DFT results

We ran OFR2 on AgBTe2 (I-42d, tetragonal) (remark: doubtful) and found that its electron effective mass is 0.20 m0.
When V2Fe (C2/c, monoclinic) (on the lattice of Mn2Fe) is calculated with HSE06, the calculated band gap is 0.00 eV.
When Mo4Pt (R-3m, rhombohedral) is calculated with PET-OMat-S (machine-learned potential) (remark: without LO-TO splitting), the maximum zone-center phonon frequency (no LO-TO splitting) is 211 1/cm.
We ran PBEsol on Mg2Cd2S3Se (R3m, rhombohedral) and found that its c13 is 38.98 GPa, its c33 is 88.86 GPa, its c44 is 14.29 GPa, its νH is 0.363, its polycrystalline longitudinal elastic wave velocity vl is 4.543 km s⁻¹ and its aggregate shear-wave velocity VS is 2.104 km s⁻¹.
When PdGa7 (Fm-3m, cubic) is calculated with TPSS, the calculated band gap is 0.00 eV.
We ran HSEsol on CoCuSn4 (P4/mmm) and found that its density of states N(E) averaged over approximately EF ± 0.2 eV is 0.299 states/eV per atom.
When CaH4S2Br2 (C2/m) is calculated with HSE06+BSE, the binding energy of the lowest zero-momentum exciton is 1.993 eV, the lowest optically allowed excitonic transition energy is 4.629 eV and the n(589 nm) with excitonic effects is 1.864.
We ran PBEsol on Ge2Si (P-3m1) (+1.5% biaxial strain in the (0001) plane, other dimensions held) and found that its calculated minimum direct band gap is 0.169 eV.